Simulation summary

At the r2SCAN+rVV10 level, C4H2N2O4 in P2_12_12_1 shows a Bader partial charge averaged over C sites of 1.57 e, a Bader partial charge averaged over H sites of 0.52 e, a Bader partial charge averaged over O sites of -1.17 e and a Bader partial charge averaged over N sites of -1.30 e.
According to r²SCAN, Ag3BeF5 in I4/mcm has a mean atomic volume of 12.5 Å3/atom.
At the r²SCAN level, Au5GaSn in P4/mmm shows a ρ × λ (worst axis) of 11.1 ×10⁻¹⁶ Ω m².
At the r²SCAN level, Hf4Fe3Ru in P4/mmm shows a Drude plasma frequency of 3.14 eV, a √⟨v_F²⟩ of 5.28 ×10⁵ m/s, a λ × ρ0 of 27.2 ×10⁻¹⁶ Ω m², a ħω_p,min of 2.27 eV, an ωp,max of 3.50 eV and a resistivity × MFP along the best axis of 21.7 ×10⁻¹⁶ Ω m².
According to r²SCAN, MgZn11Al in C2/m has a Fermi-level density of states of 0.25 per eV per atom.
At the r2SCAN+rVV10 level, C9H8AgN5O3S2 in P2_1 shows a pressure coefficient of the band gap dE_g/dP of -31.1 meV/GPa, a calculated bandgap volume deformation potential αV of 0.49 eV, a calculated dE_g^dir/d ln V of 1.00 eV and a B of 15.8 GPa.
According to r²SCAN, Sr2BiAlO6 in Fm-3m has a splitting of the top two valence bands of 0.00 eV.
At the r²SCAN level, MoCrAl2B2 in Amm2 shows an interband ε2 at 0.5 eV of 19, an interband ε2 at 0.75 eV of 19, an interband ε2 at 1 eV of 16, an interband ε2 at 1.25 eV of 13, an interband ε2 at 1.5 eV of 14 and an interband ε2 at 2 eV of 21.
According to r²SCAN, CeAg2Sc2S6 in C2/m has a mean atomic volume of 22.1 Å3/atom.
At the r2SCAN+rVV10 level, La8Bi5Se in I-4 shows a Bader partial charge averaged over La sites of 1.25 e, a Bader partial charge averaged over Bi sites of -1.69 e and a Bader partial charge averaged over Se sites of -1.54 e.
At the r²SCAN level, YCu2AgP2 in P-3m1 shows a dNN(Cu–P) of 2.31 angstrom, a dNN(Cu–Ag) of 2.76 angstrom and a dNN(Y–P) of 2.87 angstrom.
According to r²SCAN, Ba2Sb2O5 in Pnma has a dNN(Sb–O) of 1.93 angstrom and a dNN(Ba–O) of 2.67 angstrom.